Simulation summary

4H-SiC, Cl–Ti defect pair (Cl_C–Ti_Si), lowest formation energy configuration for each q; DFT-r2SCAN (remark: not checked against measurements); ΔV_rel (q = +3, E_F = E_V) 14.9 Å3; relaxation volume in charge state +3 with the Fermi level at the conduction band minimum 16.0 Å3; biaxial strain coefficient of the formation energy ((001) plane, tensile strain positive) in charge state +3, Fermi energy at the valence-band maximum -624 meV/%; slope of defect formation energy vs. tensile strain, uniaxial stress along [100], charge +3, Fermi level at the valence band edge -249 meV/%
Ge dangling bond (backed by three O) with added Cl near the interface of nitrided GeO2 on Ge(001), within non-crystalline GeO2, 5.1 Å from interface no. 1; DFT-HSE06 (remark: one site in one model; the site was built around H, so may be tight; a lower structure may be missing; not checked against measurements); energy released on binding a free Cl atom, with the defect in charge state 0 both before and after 3.67 eV; energy required to remove Cl as a free atom with E_F at the bottom of the Ge conduction band 3.42 eV
V_O near an interface of the Al-doped HfO2/SiO2/Si(001) stack, 0.2 Å into the amorphous HfO2 from interface 3, the second interface of SiO2 with HfO2, total charge 0, reaction: the O vacancy + H2 → 2 H on its cations; DFT-HSE06 (remark: one path at one site in one model; not checked against measurements); forward activation energy 0.38 eV; E_a,rev 0.34 eV; energy of the final state relative to the initial state 0.04 eV
SiH2I2(ad) → SiH2I(ad) + I(ad) on Ni/Si-terminated NiSi(111) precovered with 6.9 × 10¹⁴ Cl atoms/cm², slab cell with a surface area of 1.16 nm²; harmonic transition-state theory on rev-vdW-DF2 (remark: this method missed its lab check on clean surfaces' barriers; the barrier may be too low, as DFT didn't follow the whole path); log₁₀(k_−1/s⁻¹), reverse step, per site with θ = 1 for each reacting adsorbate, T = 300 °C -0.8; base-10 logarithm of the reaction probability per incident gas molecule at 300 °C, if not blocked by the layer -11.9
Ti(0001) with its terrace covered by 3.4 Br per nm², etch step *TiBr2 + *Br → TiBr3(g) (the Ti is an adatom, and takes Br from the terrace), 1.19 nm² slab cell; transition-state theory on rev-vdW-DF2//r²SCAN+rVV10 (remark: not checked against measurements; a higher saddle may lie on the way; its electronic state is in doubt; r2SCAN+rVV10's magnetism here may be an artefact; the products lie above the transition state); log10 of the first-order rate constant k (s⁻¹) for crossing the barrier at 25 °C 11.3; log10 of the first-order rate constant k (s⁻¹) for crossing the barrier at 250 °C 11.9; log10 of the first-order rate constant k (s⁻¹) for crossing the barrier at 600 °C 12.2
gas-phase dissociative ionization e⁻ + Co(NH2)(cod) → Co(cod) + NH2⁺ + 2 e⁻, cod: 1,5-cyclooctadiene; PBE0-D3(BJ)//ωB97X-D3(BJ) (remark: not checked against measurements); thermodynamic threshold (T = 0 K) 14.30 eV
first transition state for hydrolysis of the Ge-Si bond of the SiGe cluster model Ge(OH)F2-SiH3 in aqueous solution, 3 further explicit waters, in pure water, associative path; at this point: Ge-O forms and H transfer; B3LYP-D4/C-PCM; distance between the central Ge and the leaving Si 2.395 Å; imaginary frequency (absolute value) 58 cm-1; Ge-O distance (forming bond) 2.090 Å; angle between the forming bond and the leaving-group bond 99 °
gallium phosphide GaP, substitutional Ni impurity at the Ga site, net magnetization 2 μB (q = -1), 1 μB (q = -2); DFT-r2SCAN (remark: such values missed their lab check); spectral width of the emission at T = 0 K (e⁻ capture, initial q = -1) 0.14 eV; FWHM at 0 K of the luminescence from hole capture by a centre of charge -2 0.14 eV